{"compound": "RaGa2Te4", "space_group": "I422, #97", "method": "r2SCAN+rVV10", "distance to the next valence band [eV]": 0.00}